{"formula": "LaCo₄P₁₂", "sg": "Im-3", "xc": "r²SCAN", "imaginary part of the interband dielectric function at 3 eV": 22, "imaginary part of the interband dielectric function at 5 eV": 15}
{"formula": "sodium pentasulfide", "sg": "Pnma", "xc": "r²SCAN", "average Bader volume per Na atom [Å^3]": 9.6, "average Bader volume per S atom [Å^3]": 28.6}
{"formula": "Cs₂FeSe₂", "sg": "Ibam", "xc": "r2SCAN+rVV10", "hole effective mass along the a axis [m_0]": 16, "effective mass of holes in the c direction [m_0]": 45}
{"formula": "BaSrAg₂O₄", "sg": "I4/mmm", "xc": "r²SCAN", "incompressibility [GPa]": 100}
{"formula": "Mg2Ag2Au", "sg": "C2/m", "xc": "r²SCAN", "EFG V_zz (Mg) [×10²¹ V/m²]": 0.55, "η_Q(Mg)": 0.14, "Mg quadrupolar coupling magnitude [MHz]": 2.66, "highest Mg NQR frequency [MHz]": 0.795, "EFG V_zz (Ag) [×10²¹ V/m²]": -2.70, "η_Q(Ag)": 0.09}
{"formula": "Ag₅CdCl₁₂", "sg": "P-1", "xc": "r2SCAN+rVV10", "magnetization M [μB/atom]": 0.00}
{"formula": "Ni₂CoMn₃(PO₄)₆", "sg": "P1", "xc": "r2SCAN+U", "electron occupation of the 3d subshell per nickel atom": 8.2, "band center ε_3d − E_VBM of occupied Ni states [eV]": -3.63, "electron occupation of the 3d subshell per cobalt atom": 6.7, "band center ε_3d − E_VBM of occupied Co states [eV]": -5.57, "electron occupation of the 3d subshell per manganese atom": 4.8, "band center ε_3d − E_VBM of occupied Mn states [eV]": -4.79}
{"formula": "LaZnSi", "sg": "Pmmm", "xc": "r²SCAN", "450 nm reflectance [%]": 46, "550 nm reflectance [%]": 46, "633 nm reflectance [%]": 45, "650 nm reflectance [%]": 45}